First-principles data

compound & space group & case & functional & remark & result \\
\hline
CaSrGe & F-43m & - & r2SCAN+D3(BJ) & doubtful: it includes the strain energy of another functional's geometry & energy of formation -0.7 eV/atom \\
In$_{3}$AlN$_{3}$As & Cm & on the lattice of Ga3AlN3As & N12 & - & calculated band gap 0.0 eV \\
Ba2Ag8ZnHg & P-6m2 & - & HSE & without LO-TO splitting & top optical phonon 174 cm-1 \\
NaCaLaH$_{6}$ & P3 & - & GGA-PBEsol & - & shear modulus (Hill average) 29.37 GPa; Young's modulus (Hill average) 71.52 GPa; elastic constant C11 64.74 GPa; elastic constant C12 18.05 GPa; elastic constant C13 29.63 GPa \\
Cd4LaY & F-43m & - & HSEsol & - & calculated band gap 0.0 eV \\
PtN2 & Pa-3 & -0.75% uniaxial strain along [001] & HSE & - & calculated smallest direct gap 2.677 eV \\
Ca$_{2}$Ga$_{4}$SO$_{7}$ & R3m & - & GGA-PBEsol & - & static permittivity 21 \\
KHI2 & I4/mcm & +1.5% biaxial strain in the (001) plane & r²SCAN & - & strain normal to the (001) plane -1.145 % \\
Cd$_{3}$Zn$_{3}$Te$_{5}$Se & Cm & on the lattice of Pb3Zn3Te5Se & SCAN0 & - & calculated band gap 2.1 eV \\
RbScCdF$_{6}$ & P312 & - & GGA-PBEsol & - & volume 19 Å³/atom \\
ordered HfIn$_{0.5}$Ga$_{0.5}$ & Amm2 & - & r2SCAN+SOC & - & density of states within about 0.2 eV of the Fermi level 0.522 states/eV per atom; mean Fermi velocity 5.898 10⁵ m/s \\
ordered CaAuAs$_{0.75}$P$_{0.25}$ & Cm & - & r²SCAN & doubtful & shear modulus (Hill average) 34.91 GPa; Young's modulus (Hill average) 89.97 GPa; highest zone-centre vibration of the computed cell 286.7 cm⁻¹; energy of mixing from CaAuAs and CaAuP in the P63mc structure 1.911 meV/atom; Poisson's ratio (Hill average) 0.288; longitudinal speed of sound in a polycrystal 3.937 km/s \\